Calculated properties

r2SCAN+D4 predicts that ScOBr [R-3m] has an E_f of -3.07 eV per atom.